DFT results

Task: estimate the GGA-PBE result for Y6AlN7 in No. 12.
Answer: ⟨d_NN⟩ (Y site, 6-fold coordination) 2.428 Å

Q: What does DFT-LDA give for InGa2N2Bi in P3m1?
A: The electronic density of states near the Fermi level (within about 0.2 eV) is 0.203 states/eV per atom.

Q: What does SevenNet-0 (machine-learned potential) give for MgZn4S5 in R3m?
A: The Voigt–Reuss–Hill shear modulus is 28.24 GPa, the Young's modulus E in the Hill approximation is 74.25 GPa, the C11 is 108.2 GPa, the C12 is 51.24 GPa, the C13 is 41.41 GPa and the C33 is 116.4 GPa.

Q: What does GGA-PBE give for Hf2TiNbO8 in No. 10?
A: The ⟨d_NN⟩ (Nb site, 6-fold coordination) is 2.053 Å.

Task: estimate the GLLB-SC result for Li8SiGeO8 in No. 38 (+1.6% uniaxial deformation along [010]).
Answer: average electron effective mass 0.72 m0

Task: estimate the PET-OMat-S (machine-learned potential) result for DyLaRu6C4 in P6/mmm.
Answer: V/N 12.9 Å³/atom

Q: What does PBE+D3(BJ) give for InGa7Se7S in No. 156?
A: The hole effective mass (harmonic mean over directions) is 0.227 m0.

Q: What does GGA-PBE give for Sn2GeSiO8 in No. 35?
A: The enthalpy of formation is -1.77 eV per atom.

Q: What does GGA-PBE give for HfSiC2 in No. 186?
A: The hole effective mass (harmonic mean over directions) is 0.414 m0.

Task: estimate the GGA-PBEsol result for Li16TaNbP8O in R3 (+1% biaxial strain in the (0001) plane) (remark: doubtful: the k-points may have missed a band edge, or a crossing of bands).
Answer: hole effective mass (harmonic mean over directions) 1.172 m0

Task: estimate the Stillinger-Weber (force field) result for CdHgS2 in No. 115 (ε = +2% along [110], all other strain components zero) (remark: without LO-TO splitting).
Answer: highest optical phonon frequency at Γ 362 cm⁻¹

Task: estimate the PET-OMat-S (machine-learned potential) result for CuRuSeTe in No. 160.
Answer: enthalpy of formation 0.12 eV per atom

Q: What does GGA-PBEsol give for InGaSc2N4 in No. 6?
A: The theoretical min. direct gap is 1.666 eV.

Task: estimate the r²SCAN result for Ti3C2Ge in No. 194.
Answer: V/N 12.3 Å³/atom

Q: What does GGA-PBE give for Pb4SSeTe2 in No. 10?
A: The ⟨d_NN⟩ (Pb site, 6-fold coordination) is 3.172 Å.

Task: estimate the GGA-PBEsol result for Al2NP in P3m1 (+1.2% biaxial strain in the (0001) plane).
Answer: strain component in the direction normal to (0001) -0.608 %

Q: What does GGA-PBE give for InGa2AlSe6 in R3?
A: The density ρ is 5.425 g/cm^3, the mean nearest-neighbour (NN) spacing is 2.572 Å, the lattice constant a is 6.661 Å, the c is 18.04 Å and the ⟨d_NN⟩ (Se site, 4-fold coordination) is 2.675 Å.

Task: estimate the r²SCAN result for InAlAsBi in No. 156 (remark: without LO-TO splitting).
Answer: highest optical phonon frequency at Γ 279 cm⁻¹

Task: estimate the PBEsol+U result for TiWO5 in No. 38 (+1.2% biaxial strain parallel to (010)).
Answer: electronic density of states near the Fermi level (within about 0.2 eV) 0.088 states/eV per atom, strain energy E_s 5.393 meV per atom and mean in-plane normal stress in the tension-positive convention 5.399 GPa

Q: What does DFT-LDA give for Sn7Ge3Si6 in No. 6 (+3% biaxial strain parallel to (010))?
A: The electronic density of states near the Fermi level (within about 0.4 eV) is 0.188 states/eV per atom.

Task: estimate the GGA-PBE result for PdAuAgBi in No. 166 (pressure: 10 GPa).
Answer: electronic density of states near the Fermi level (within about 0.2 eV) 0.281 states/eV per atom

Q: What does GGA-PBE give for TaSbO5 in No. 107 (pressure: 6 GPa)?
A: The volume change is -4.841 %.

Q: What does AM05 give for Sc2In in No. 194?
A: The electronic density of states near the Fermi level (within about 0.2 eV) is 1.343 states/eV per atom.

Task: estimate the PBE0@PBE result for a freestanding sheet of W2S3Se (+4% in-plane biaxial strain) (remark: doubtful).
Answer: electron affinity χ 4.09 eV

Task: estimate the SevenNet-0 (machine-learned potential) result for LuY2O4Cl in No. 123.
Answer: C11 165.7 GPa, C12 63.69 GPa, C13 17.79 GPa, C33 101.0 GPa and C44 -21.37 GPa

Task: estimate the HSE06@PBE result for ellisite (Tl3AsS3) (pressure: 2 GPa).
Answer: theoretical E_g 1.29 eV

Task: estimate the GGA-PBE result for a sheet of ZrSnSe4 (on the lattice of ZrSnS4).
Answer: work function Φ 5.58 eV

Task: estimate the GGA-PBEsol result for TiTaRuCo5 in No. 25.
Answer: electronic density of states near the Fermi level (within about 0.2 eV) 1.157 states/eV per atom

Q: What does PET-OMat-S+D3(BJ) (machine-learned potential) give for SnGeSiN4 in No. 6?
A: The V/N is 12.8 Å³/atom.

Q: What does PET-MAD-S 1.6 (machine-learned potential) give for In4GaN2As3 in No. 160?
A: The V/N is 21.7 Å³/atom.

Task: estimate the HSEsol result for NaAlTe2 in No. 140 (+3% uniaxial deformation along [100]).
Answer: theoretical E_g 1.96 eV

Q: What does GGA-PBEsol give for ZrTiO4 in No. 8 (-1.2% biaxial strain parallel to (010))?
A: The lattice constant a is 12.54 Å, the lattice parameter b is 3.895 Å, the c is 6.703 Å, the density ρ is 4.306 g/cm^3, the mean nearest-neighbour (NN) spacing is 1.902 Å and the shortest Ti nearest-neighbour distance is 1.764 Å.
Experimentally, unstrained ZrTiO4 (orthorhombic, Pbcn) has a density of 5.15 g/cm³ (theoretical density from unit cell).